Calculated properties

According to r²SCAN on HSE06 geometries, the carbon-tin pair (C<sub>i</sub>–Sn<sub>Si</sub>) in diamond cubic Si (charge -1, spin 1/2, about Cs symmetry, nucleus: Si with 3 Si at 2.34 to 2.37 Å and 1 Sn at 2.63 Å, 5.78 Å from the atom with the most spin) (remark: probably depends on the cell's size; the isotropic part lacks core polarization) has a ²⁹Si a<sub>iso</sub> of -92.5 MHz and a b(²⁹Si) (A∥ = a + 2b) of -6.24 MHz.

At the PBEsol on HSE06 geometries level, the vacancy-phosphorus pair (VN–PSi) in β-Si<sub>3</sub>N<sub>4</sub> (space group P6<sub>3</sub>/m) (charge -1, spin 1/2, on the N site with 3 Si at a mean 1.74 Å, about C1 symmetry, nucleus: Si with 4 N at 1.73 to 1.74 Å, 3.14 Å from the atom with the most spin) (remark: this charge is never the stable one; the isotropic part lacks core polarization) shows a ²⁹Si a<sub>iso</sub> of -40.5 MHz and a b(²⁹Si) (A∥ = a + 2b) of -1.88 MHz.

At the HSE06 level, substitutional arsenic on the silicon site (AsSi) in low quartz (SiO<sub>2</sub>) (charge 0, spin 1/2, about C2 symmetry, nucleus: Si with 4 O at 1.60 to 1.62 Å, 4.55 Å from the atom with the most spin, mean of 2 alike) (remark: this charge is never the stable one; the isotropic part lacks core polarization) shows a ²⁹Si a<sub>iso</sub> of 0.71 MHz and a b(²⁹Si) (A∥ = a + 2b) of -0.20 MHz.

At the PBEsol on HSE06 geometries level, the vacancy-silicon pair (VC–SiC) in 4H-SiC (space group P6<sub>3</sub>mc) (4H polytype, charge +1, spin 1/2, on the quasi-cubic site of C and the quasi-cubic site of C, about C1 symmetry, nucleus: Si with 3 C at 1.85 to 1.89 Å, 3.2 Å from the atom with the most spin) (remark: the isotropic part lacks core polarization) shows a ²⁹Si a<sub>iso</sub> of -77.3 MHz and a b(²⁹Si) (A∥ = a + 2b) of -15.4 MHz.

According to HSE06, a silicon monovacancy (VSi) in zinc-blende Si<sub>0.5</sub>Ge<sub>0.5</sub> (an ordered alloy, charge -3, spin 1/2, about C2v symmetry, nucleus: Si with 4 Ge at 2.41 to 2.47 Å, 2.47 Å from the atom with the most spin, mean of 2 alike) (remark: the isotropic part lacks core polarization) has a ²⁹Si a<sub>iso</sub> of -56.0 MHz and a b(²⁹Si) (A∥ = a + 2b) of -7.18 MHz.

At the PBEsol on HSE06 geometries level, the vacancy-fluorine pair (VSi–FO) in sinoite (Si<sub>2</sub>N<sub>2</sub>O) (charge -2, spin 1/2, about C1 symmetry, nucleus: Si with 1 O at 1.63 Å and 3 N at 1.68 to 1.76 Å, 1.68 Å from the atom with the most spin, mean of 2 alike) (remark: the isotropic part lacks core polarization) shows a ²⁹Si a<sub>iso</sub> of 23.4 MHz and a b(²⁹Si) (A∥ = a + 2b) of -2.07 MHz.